indium(III) phosphide (space group F-43m), recoiling In atom, primary knock-on atom with 4 bonds to P, initial kinetic energy 15.7 eV, directed along [0.27 -0.77 1], 48° from head-on with a bonded neighbor, aimed 1.0 Å wide of the In atom 4.0 Å ahead, one 144-atom simulation at 0 K by r2SCAN molecular dynamics -> ΔE_pot at 7.4 fs (relative to the pristine crystal) 0.52 eV, ΔE_pot at 11.87 fs (relative to the pristine crystal) 1.17 eV, ΔE_pot at 16.47 fs (relative to the pristine crystal) 1.86 eV, ΔE_pot at 23.66 fs (relative to the pristine crystal) 2.59 eV, ΔE_pot at 33.8 fs (relative to the pristine crystal) 3.58 eV, ΔE_pot at 50.74 fs (relative to the pristine crystal) 6.69 eV
individual Rh atom on the (0001) surface of Zn by PBEsol (remark: the same calculation in r2SCAN+rVV10 missed its lab check on barriers; the adatom is partly embedded, or the surface buckles under it) -> lowest-barrier direction's hop activation energy 0.377 eV
aluminum nitride, yttrium dopant on an aluminum site complexed with a missing nitrogen atom (Y_Al–v_N), charge +2, spin 1/2, about Cs symmetry, nucleus: N with 4 Al at 1.84 to 1.92 Å, 1.84 Å from the atom with the most spin, mean of 2 alike by HSE06 -> ¹⁴N Fermi contact hyperfine constant 7.87 MHz, dipolar hyperfine coupling T of ¹⁴N (A∥ = A_iso + 2T) 2.02 MHz, e²Qq/h (¹⁴N) 0.47 MHz, asymmetry parameter η 0.44, Voronoi atomic spin population ρ 0.039 electrons, spin-up minus spin-down s occupation in the atom's PAW sphere 0.003 electrons
Mg on the Al site at the Σ3 (111)[1-10] symmetric tilt grain boundary of CsCl-type NiAl, areal solute density 1.76 atoms/nm² by r²SCAN (remark: not checked against measurements) -> lowest segregation energy relative to the same kind of site in bulk NiAl (negative if bound) -0.33 eV
a-InGaO (In:Ga = 1:5), Ga atom (bonded to 4 O; 2.46 Å from the defect) at an O vacancy holding two H (charge +2; as one H on metal and a hydroxyl; the missing O was bonded to 1 In and 2 Ga; nearest metals Ga at 1.8 Å, Ga at 1.9 Å, In at 2.5 Å, Ga at 3.2 Å and Ga at 3.6 Å) by LAK on r2SCAN geometries (remark: such values missed their lab check; a learned potential made the glass; the sign means little, as η is near 1) -> NQCC C_Q for Ga-71 -15.9 MHz
CH2CH2I adsorbed on Mo(110) precovered with 1.1 PhMe per nm², periodic surface cell of 1.75 square nanometres by rev-vdW-DF2 (remark: this method missed its lab check on clean surfaces; an adsorbed state may be short-lived) -> energy of formation from CH4(g), HI(g) and H2(g) 0.78 eV
adsorbate-free CoSi2(111) cut to expose an intact Si-Co-Si sandwich layer, C atom (bonded to H and 2 C; one of 4 alike) of intact adsorbed benzotriazole, surface concentration Γ = 0.91 nm⁻² by r2SCAN on r2SCAN+rVV10 geometries -> Bader effective charge of carbon in the ground state -0.03 e, Bader charge of C with the core hole (hole charge included) -1.23 e, Bader electrons gained by the adsorbate upon core-hole creation (overestimates the charge transfer) 0.89, peak-to-peak variation of the initial-state carbon 1s shift among like atoms 0.28 eV
reaction of AlF3 with HBr to form AlBrF2 and HF in the gas phase by r2SCAN-D4//ωB97X-D3(BJ) -> reaction enthalpy ΔHr (298 K) 27.1 kJ/mol
amorphous Hf2Si2O5N2, one N2 molecule, at one cell's lowest site, centred 2.4 Å from the nearest atom of the undisturbed glass, closest contact N to Hf 2.51 Å by r2SCAN+rVV10 (remark: not checked against measurements; a learned potential made the glass) -> incorporation energy E_inc (free-gas reference, negative means bound) 0.04 eV, change in zero-point energy on dissolution 0.06 eV
ordered Mg0.25Zn0.75Se (space group P-43m), aluminum dopant on a zinc site (Al_Zn), ordered alloy, elemental reference states for all atomic chemical potentials by rev-vdW-DF2 with HSE06 band edges (remark: not checked against measurements) -> energy of defect formation with the Fermi level at the gap centre -0.53 eV, defect charge state q (EF at midgap) 1 e
Ru(EtCp)2 adsorbed on Al-terminated RuAl(100) precovered with 13.6 H per nm², periodic surface cell of 1.61 square nanometres by optB88-vdW//rev-vdW-DF2 (remark: the same calculation in rev-vdW-DF2 missed its lab check on clean surfaces) -> adsorbate binding energy (negative = attractive) -1.74 eV
gas-phase dissociative ionization e⁻ + InMe2(NMe2) → InMe2 + NMe2⁺ (rearranged) + 2 e⁻ by B2GP-PLYP-D3(BJ)//ωB97X-D3(BJ) (remark: not checked against measurements) -> 0 K thermochemical threshold energy 8.46 eV
shorted Ir(110)/t-HfO2(100) (P42/nmc)/Ir(110) capacitor, 8 cation planes thick, clamped to the polar phase's lattice, pseudocubic indices, fourfold axis in the plane along the polar phase's long axis, fcc Ir strained to fit the film, abrupt single-domain model, planes counted from an interface, mean of both sides by r2SCAN+rVV10 (remark: not checked against measurements) -> average Bader charge of the cations in cation plane 1 2.52 e, average Bader charge of the cations in cation plane 2 2.65 e, average Bader charge of the cations in cation plane 3 2.66 e, average Bader charge of the cations in cation plane 4 2.66 e
elementary step NH2* + * → NH* + H* on Mo5Si3(110) with Si termination by harmonic transition-state theory on r2SCAN+rVV10//rev-vdW-DF2 (remark: the same calculation in rev-vdW-DF2 missed its lab check on barriers) -> log₁₀ of the forward rate constant kf (s⁻¹) at 200 °C 0.0, log₁₀ of the forward rate constant kf (s⁻¹) at 300 °C 2.3, log₁₀ of the forward rate constant kf (s⁻¹) at 400 °C 3.9, 300 °C reverse rate constant per site at unit coverages, log10(k/s⁻¹) -0.7
monoclinic ZrO2 (space group P21/c), Nb on Zr's site next to a vacancy of O, charge 0, spin 1/2, on the O site with 4 Zr at a mean 2.21 Å, about C1 symmetry, nucleus: Zr with 7 O at 2.05 to 2.27 Å, 3.57 Å from the atom with the most spin by DD-PBE0 on HSE06 geometries (remark: hardly checked against measurements for such a metal; the isotropic part lacks core polarization) -> ⁹¹Zr dipolar hyperfine term T (A∥ = a_iso + 2T) -0.40 MHz
chlorine substituting for oxygen in amorphous InGaZnO4 with a low density of 5.53 g/cm³, on O site, pre-defect bond distances to Ga/Zn/In = 1.85/1.93/2.14 Å by DD-PBE0 (remark: a learned potential made the glass; not checked against measurements; one site in one model; one of its charges may have a lower form; the ion has left its site, so it's more like an interstitial near a neutral vacancy; includes a lasting rearrangement of the glass) -> E_CBM - E(1+/1−) 0.05 eV